Computed values

formula  space group  method  remark  computed E$_{gap}$ [eV]
Ba$_{2}$MoO$_{4}$  I4/mmm  HSE06  doubtful: a missing or small moment may come from starting with too little spin, or none  0.00